Simulation summary

1. clean Co(0001), O atom (bonded to Mo, and to Co of the surface) of intact adsorbed MoO2Cl2, coverage 1.19 per nm²: PBEsol ΔSCF on r2SCAN+rVV10 geometries (remark: not checked against measurements; partly dissociated, with a bond stretched by over 18%; at best metastable, as a reacted form is lower) ΔBE(O 1s) vs. O bonded to Mo in MoO₂Cl₂(g) (adsorbate-free surface work function Φ added) -3.11 eV
2. a-GaZnO (Ga:Zn = 1:1), O atom (neighbours Ga at 1.82 Å (which has 3 O), Ga at 1.89 Å (4 O), Zn at 1.93 Å (3 O); 2.92 Å from the defect) at an O vacancy (charge +2; the missing O was bonded to 2 Ga and 2 Zn; nearest metals Ga at 2.5 Å, Zn at 2.6 Å, Zn at 3.0 Å, Ga at 3.1 Å and Zn at 3.1 Å): HSE06 ΔSCF on r2SCAN geometries (remark: not checked against measurements; a learned potential made the glass; without the cell's charged background, about 0.2 eV higher per unit of positive charge) EB(O 1s) − ⟨EB(O 1s, defect-free film)⟩ 1.18 eV
3. bare Rh(111), O atom (bonded to C; O-C 1.19 Å) of intact adsorbed dicobalt hexacarbonyl tert-butylacetylene, coverage 1.01 per nm²: RPBE ΔSCF on r2SCAN+rVV10 geometries (remark: not checked against measurements; at best metastable, as a reacted form is lower) core-level O 1s binding-energy shift (relative to O bonded to C in gaseous CCTBA, after adding the adsorbate-free surface's work function) -3.09 eV
4. a-InGaZnO₄ (cooling rate 3 K/ps), O atom (neighbours Ga at 1.88 Å (which has 3 O), Ga at 1.89 Å (4 O), In at 2.16 Å (5 O); 2.55 Å from the defect) at interstitial H (charge -1; as H on metal; nearest metals Ga at 1.6 Å, In at 2.1 Å, Zn at 2.6 Å, Zn at 3.2 Å and Zn at 3.3 Å): HSE06 ΔSCF on r2SCAN geometries (remark: not checked against measurements; a learned potential made the glass; usually not the lowest form at this charge; includes a lasting rearrangement of the glass; without the cell's charged background, about 0.2 eV higher per unit of positive charge) EB(O 1s) − ⟨EB(O 1s, defect-free film)⟩ 0.00 eV
5. amorphous HfO2 on amorphous In2O3, O atom (bonded to 3 In at 2.08 to 2.17 Å; 6.4 Å into the amorphous In2O3 from the interface) in a stack: r2SCAN ΔSCF on HSE06 geometries (remark: atoms' shifts narrowly missed their lab check; one small model of the interface) O 1s CLS vs. mean BE inside a-In₂O₃ 0.00 eV
6. SiO₂/Si(111), O atom (bonded to 2 Si at 1.61 to 1.64 Å with an angle of 151°; 4.1 Å from the defect's centre; 0.9 Å into the amorphous SiO2 from the interface) at a Si dangling bond (backed by three Si, a centre of the Pb family) (charge +1; 1.2 Å into the Si from the interface) in a stack: HSE06 ΔSCF (remark: atoms' shifts narrowly missed their lab check; one small model of the interface) O 1s XPS peak shift toward higher binding energy from the average position inside the amorphous SiO₂ before the defect is introduced -0.56 eV
7. amorphous In-Ga-Zn oxide (In:Ga:Zn = 1:1:2), O atom (neighbours Ga at 1.80 Å (which has 4 O), Ga at 1.86 Å (4 O), Zn at 1.96 Å (4 O); 3.42 Å from the defect) at interstitial H (charge -1; as H on metal; nearest metals Zn at 1.7 Å, Zn at 1.8 Å, Ga at 2.2 Å, Zn at 2.9 Å and Zn at 3.1 Å): HSE06 ΔSCF on r2SCAN geometries (remark: not checked against measurements; a learned potential made the glass; usually not the lowest form at this charge; includes a lasting rearrangement of the glass; without the cell's charged background, about 0.2 eV higher per unit of positive charge) EB(O 1s) − ⟨EB(O 1s, defect-free film)⟩ 0.34 eV
8. amorphous Al2O3 on amorphous SiO2, O atom (bonded to 4 Al at 1.80 to 2.25 Å; 4.6 Å from the defect's centre; 1.3 Å into the amorphous Al2O3 from the interface) at an O vacancy (charge 0; 0.5 Å into the amorphous SiO2 from the interface) in a stack: HSE06 ΔSCF (remark: atoms' shifts narrowly missed their lab check; one small model of the interface) EB(O 1s, with defect) − EB(O 1s, same atom without defect) 0.10 eV
9. amorphous SiO₂ with 4.1 OH groups/nm², O atom (in a molecule with no bond to the surface; bonded to H and O; donating an H bond to O; one of 2 alike) of intact adsorbed H2O2, coverage 0.69 per nm²: PBEsol ΔSCF on r2SCAN+rVV10 geometries (remark: not checked against measurements; one small patch, and a learned potential made the glass; the surface is metastable, as it has a lower form; less sure, as electrons probably drifted into a level that the hole pulls down) shift in oxygen 1s binding energy from that of oxygen bonded to hydrogen and oxygen in H₂O₂ vapor -0.98 eV
10. hydroxylated monoclinic HfO2(-111), with 2.3 terminal OH and 2.3 bridging OH per nm², O atom (in C5H7O2; bonded to C, and to Hf of the surface; accepting an H bond from O; one of 2 alike) of reacted acetylacetone (enol) (split into C5H7O2 (on Hf) and H (on O)), coverage 0.76 per nm²: HSE06 ΔSCF on r2SCAN+rVV10 geometries (remark: not checked against measurements; other products may be lower) O 1s binding energy shift relative to O bonded to C in gas-phase acetylacetone -0.49 eV
11. amorphous In-Ga-Zn oxide (In:Ga:Zn = 1:3:2), O atom (neighbours Ga at 1.85 Å (which has 4 O), Ga at 1.93 Å (4 O), Ga at 2.05 Å (5 O)), defect-free, quenched sample 2: LAK ΔSCF on r2SCAN geometries (remark: not checked against measurements; a learned potential made the glass) EB(O 1s) − ⟨EB(O 1s, defect-free film)⟩ 0.46 eV
12. a-InZnO (In:Zn = 1:3), O atom (neighbours Zn at 1.95 Å (which has 4 O), Zn at 2.13 Å (4 O), In at 2.18 Å (5 O), In at 2.30 Å (6 O); 2.21 Å from the defect) at an O vacancy (charge +2; the missing O was bonded to 1 In and 4 Zn; nearest metals Zn at 2.0 Å, Zn at 2.0 Å, In at 2.3 Å, Zn at 2.8 Å and Zn at 2.9 Å): r2SCAN ΔSCF (remark: not checked against measurements; a learned potential made the glass; without the cell's charged background, about 0.2 eV higher per unit of positive charge) EB(O 1s) − ⟨EB(O 1s, defect-free film)⟩ 0.23 eV
13. amorphous Al₂O₃ with 7.2 OH groups/nm², O atom (bonded to C, and to Al of the surface) of intact adsorbed HCOOH, coverage 0.90 per nm²: PBEsol ΔSCF on r2SCAN+rVV10 geometries (remark: not checked against measurements; one small patch, and a learned potential made the glass; the surface is metastable, as it has a lower form; at best metastable, as a reacted form is lower) O 1s core-level shift with respect to C-bound O in gaseous HCOOH -0.11 eV
14. hydroxylated (0001) surface of hexagonal La₂O₃ with 10.0 OH groups per nm², surface O atom (bonded to H and 3 La; 0.3 Å below the surface's top heavy atom; one of 10 alike): r2SCAN ΔSCF on r2SCAN+rVV10 geometries (remark: its lab check passed, but had no case like this; one of several forms of this termination; the surface is metastable, as it has a lower form; the substrate's O line converged slowly; a little less sure, as it converged slowly) O 1s core-level shift with respect to the substrate line 2.58 eV, O 1s XPS shift due to final-state effects, measured from the substrate's own peak 1.48 eV
15. Si(100)-(2×1) with the dangling bond of every dimer atom saturated by one Cl, O atom (in C3H6O2; bonded to C, and to Si of the surface) of reacted EtCOOH (inserted into a surface Si-Si bond), coverage 0.85 per nm²: PBEsol ΔSCF on r2SCAN+rVV10 geometries (remark: not checked against measurements; other products may be lower) core-level O 1s binding-energy shift (relative to O bonded to C in gaseous EtCOOH) -0.91 eV
16. bixbyite In₂O₃, tungsten dopant on an indium site, charge +3, on the In site with 6 O at 2.13 to 2.23 Å, atom: O with 1 W at 1.88 Å and 3 In at 2.32 to 2.43 Å, 1.9 Å from the defect: PBEsol ΔSCF on r2SCAN geometries (remark: such values missed their lab check) O 1s BE shift vs. pristine crystal 1.84 eV
17. a-HfO₂ on a-SiO₂, O atom (bonded to 2 Hf at 1.92 to 1.94 Å with an angle of 152°; 1.1 Å into the amorphous HfO2 from the interface) in a stack: PBEsol ΔSCF on HSE06 geometries (remark: atoms' shifts narrowly missed their lab check; one small model of the interface) O 1s CLS vs. mean BE inside a-HfO₂ -0.54 eV, initial-state (IS) term of the O 1s core-level shift (CLS) with the mean line inside the amorphous HfO₂ taken as zero -0.62 eV, total minus initial-state O 1s core-level shift (both relative to the mean line inside the amorphous HfO₂) 0.08 eV
18. a-In–Ga–Zn–O with cation ratio In:Ga:Zn = 10:1:1, O atom (neighbours Ga at 1.87 Å (which has 4 O), In at 2.11 Å (4 O), In at 2.15 Å (5 O); 2.5 Å from the defect) at an O vacancy (charge 0; the missing O was bonded to 3 In; nearest metals In at 1.8 Å, In at 2.3 Å, In at 2.3 Å, In at 3.1 Å and In at 3.6 Å): LAK ΔSCF on r2SCAN geometries (remark: not checked against measurements; a learned potential made the glass; it may ionize in a larger cell) EB(O 1s) − ⟨EB(O 1s, defect-free film)⟩ 0.35 eV
19. amorphous Ga-Zn oxide (Ga:Zn = 1:5), O atom (of those within 4 Å) whose 1s level changes most at an O vacancy holding one H (charge -1; with two electrons trapped on metals): LAK ΔSCF on r2SCAN geometries (remark: not checked against measurements; a learned potential made the glass; without the cell's charged background, about 0.2 eV higher per unit of positive charge; some sites may ionize in a larger cell; most sites are probably less stable than at charge +1) O 1s core-level shift (CLS) averaged over 6 sites and referenced to the mean O binding energy in the defect-free film -0.51 eV, O 1s binding energy minus its mean over O atoms in the defect-free film, lowest of 6 sites -1.20 eV, O 1s BE shift vs. the defect-free film's O mean (highest of 6 sites) 0.00 eV
20. W(001)/o-Hf₀.₅Zr₀.₅O₂/W(001) capacitor with an excess of 6.0 O/nm², O atom (bonded to 2 W at 2.07 to 2.54 Å and 2 Zr at 2.09 to 2.18 Å; 1.7 Å into the orthorhombic Hf0.5Zr0.5O2 from the electrode's outer plane that the polarization points towards) in a stack: r2SCAN ΔSCF (remark: atoms' shifts narrowly missed their lab check; one small model of the interface; the stack has a lower, rebuilt form; the shift's zero is unsure by a few tenths of an eV) O 1s XPS chemical shift referenced to the mean line of atoms 3 to 5.5 Å from the metal in orthorhombic Hf₀.₅Zr₀.₅O₂ -0.04 eV
21. nitrided SiO2 on the polar faces of 4H-SiC, O atom (bonded to 2 Si at 1.63 to 1.64 Å with an angle of 155°; 2.6 Å from the defect's centre; 5.4 Å into the amorphous SiO2 from the interface at the Si face (0001) of 4H-SiC) at an O vacancy (charge 0; 4.6 Å into the amorphous SiO2 from the interface at the Si face (0001) of 4H-SiC) in a stack: r2SCAN ΔSCF on HSE06 geometries (remark: atoms' shifts narrowly missed their lab check; one small model of the interface) O 1s XPS peak shift toward higher binding energy from the average position inside the amorphous SiO₂ before the defect is introduced -0.27 eV
22. hafnium zirconium oxide HfZrO₄ [Pc, #7], oxygen vacancy defect paired with hydrogen in an interstitial position, polar orthorhombic phase, Hf and Zr in alternate (001) planes, charge +1, on the O site with 2 Hf at 2.04 to 2.14 Å and 1 Zr at 2.17 Å, atom: O with 2 Hf at 2.10 to 2.31 Å and 2 Zr at 2.17 to 2.23 Å, 2.4 Å from the defect: PBEsol ΔSCF on r2SCAN geometries (remark: such values missed their lab check; the H fills the vacancy) ΔEB(O 1s) relative to the same site in the perfect lattice 0.26 eV, ΔEB(O 1s) relative to the perfect-crystal O site average 0.49 eV
23. clean Ir(111), O atom (in MoO2; bonded to Mo, and to Ir of the surface) of the adsorbed product of the step MoO2Cl* → MoO2* + Cl* (earlier: MoO2Cl2 dissociates at its bond to Cl), coverage 0.98 per nm²: r2SCAN ΔSCF on r2SCAN+rVV10 geometries (remark: not checked against measurements; the product may have lower forms) ΔBE(O 1s) vs. O bonded to Mo in MoO₂Cl₂(g) (adsorbate-free surface work function Φ added) -3.35 eV, initial-state contribution to the oxygen 1s chemical shift from oxygen bonded to molybdenum in MoO₂Cl₂ vapour, corrected by adding the adsorbate-free substrate's work function -0.31 eV, final-state effect on the O 1s core-electron binding energy shift from O bonded to Mo in gaseous MoO₂Cl₂, with energy scales aligned by adding the adsorbate-free surface's work function -3.04 eV
24. a-Al₂O₃ on a-InGa₃Zn₂O₈, O atom (bonded to 1 W at 1.88 Å, 1 Ga at 1.94 Å and 1 Zn at 1.96 Å; bonded to the added W; 1.8 Å into the amorphous InGa3Zn2O8 from the interface) at W on Ga's site with added H (charge +4; 2.8 Å into the amorphous InGa3Zn2O8 from the interface) in a stack: PBEsol ΔSCF on HSE06 geometries (remark: atoms' shifts narrowly missed their lab check; one small model of the interface; includes a wider rearrangement of the stack; a lower structure may be missing) EB(O 1s, with defect) − EB(O 1s, same atom without defect) 1.40 eV, O 1s ΔBE, initial-state part (with defect minus without, same atom) 1.54 eV, ΔEB^final(O 1s), screening term only, vs. the same atom without the defect -0.14 eV